## Sn4Ge4SeTe7 (P1, triclinic), neutral Sn_Te center (site 6 of 7), supercell size: 32 atoms, reference: pure elements
DFT (LDA) results
remark: doubtful: it includes the strain energy of another functional's geometry
formation energy: 1.4 eV

## MoCuAl2 (Cmmm, orthorhombic), neutral V_Mo center, supercell size: 32 atoms, reference: pure elements
r2SCAN+rVV10 results
formation energy: 1.4 eV